compound; space group; functional; frequency of the strongest IR mode [cm-1]; integrated IR intensity (strongest peak) [km/mol]; total infrared intensity [km/mol]; ω_LO,max [cm-1]
rhombohedral SbSiTe3; R-3; r2SCAN+rVV10 and r2SCAN; 86; 804; 1976; 352
rhombohedral Rb2TiI6O18; R-3; r2SCAN meta-GGA; 628; 9364; 25267; 833
monoclinic V3ScO9; C2/c; r2SCAN meta-GGA; 825; 3525; 20456; 1045
Ba4CaMn2MoO12; R3m; r2SCAN+U and HSE06; 726; 2580; 16640; 870
hexagonal lithium niobite; P6_3/mmc; r2SCAN meta-GGA; 444; 1162; 2175; 733
stannite-type copper magnesium tin sulfide; -; r2SCAN meta-GGA; 337; 853; 1914; 370
α-beryllium dihydride; Ibam; r2SCAN meta-GGA; 1904; 836; 3059; 2085
Cs2MgFe(CN)6; Fm-3m; r2SCAN meta-GGA; 2127; 4272; 6274; 2149
BiMoO4F; C2/m; r2SCAN meta-GGA; 744; 2275; 7252; 980
hexagonal HfSrSi3O9; P-6c2; r2SCAN meta-GGA; 934; 3318; 11425; 1123
monoclinic Ti2ZrPb3O9; Cm; r2SCAN meta-GGA; 208; 3453; 22588; 821
orthorhombic Cs2P2S6; Immm; r2SCAN+rVV10 and r2SCAN; 535; 1032; 2490; 688
AsS5F; P1; r2SCAN+rVV10 and r2SCAN; 554; 435; 809; 574
CoSb2O6; P-31m; r2SCAN+U and HSE06; 532; 2581; 5700; 714
Tl2PbHfS4; C2/c; r2SCAN+rVV10 and r2SCAN; 162; 1156; 4995; 325
orthorhombic Sr3BaO4; Cmmm; r2SCAN meta-GGA; 167; 1170; 5299; 456